First-principles data

Calculations on W₄Cu₂Ga₇Al₂Ge in P4̄2m with r2SCAN yield a mass per unit volume of 10.60 g/cm3, an energy relative to the most stable decomposition products of 97 meV/atom, a cohesion energy of 4.43 eV atom⁻¹ and a total density of states (TDOS) at E_F of 0.17 per eV per atom. Calculations on MnCN₂ in P6₃/mmc (temperature: 300) with Boltzmann equation in r2SCAN (remark: without scattering by spins) yield an orientationally averaged κ_lat at room temperature from r2SCAN of 8.9 W/(m K), a smallest principal value of the lattice thermal conductivity tensor at room temperature from the Boltzmann transport equation with r²SCAN of 8.43 W/(m K) and a r2SCAN Boltzmann-transport lattice thermal conductivity anisotropy (highest/lowest direction) at room temperature of 1.15. With r2SCAN, we obtain for CuHgZnGaTe₄ in I4̄ a compression modulus of 49 GPa. Calculations on dysprosium iron boride (DyFeB₄) in P4/mmm with r2SCAN yield a shear modulus of 140 GPa and a Young's modulus of elasticity of 340 GPa.